First-principles data

the gas-phase ligand exchange Ti(CH3)Cl3 + SiH(CH3)3 → TiH(CH3)Cl2 + SiCl(CH3)3 was studied in ωB97X-D3(BJ), where its Ti-H distance (new bond in the first product) equals 1.68 Å, its Ti-H Mayer bond order (new bond in the first product) equals 0.97, its Hirshfeld charge on the Ti in the first product equals 0.47 e, its Si-Cl distance (new bond in the second product) equals 2.08 Å, its Si-Cl Mayer bond order (new bond in the second product) equals 1.09 and its Hirshfeld charge on the Si in the second product equals 0.39 e.
Within ωB97X-D3(BJ), the gas-phase ligand exchange Ti(N(CH3)2)3Cp + Si2H6 → TiH(N(CH3)2)2Cp + CH3N(CH3)SiH2SiH3 is found to have a Ti-H distance (new bond in the first product) of 1.71 Å, a Ti-H Mayer bond order (new bond in the first product) of 0.92, a Hirshfeld charge on the Ti in the first product of 0.36 e, a Si-N distance (new bond in the second product) of 1.72 Å, a Si-N Mayer bond order (new bond in the second product) of 1.12 and a Hirshfeld charge on the Si at the reaction site in the second product of 0.26 e.
Within ωB97X-D3(BJ), the metathesis reaction Ti(CH3)Cl3 + SiH2Cl2 → TiHCl3 + SiHCl2CH3 in the gas phase is found to have a Ti-H distance (new bond in the first product) of 1.65 Å, a Ti-H Mayer bond order (new bond in the first product) of 0.97, a Hirshfeld charge on the Ti in the first product of 0.44 e, a Si-C distance (new bond in the second product) of 1.85 Å, a Si-C Mayer bond order (new bond in the second product) of 1.15 and a Hirshfeld charge on the Si in the second product of 0.36 e.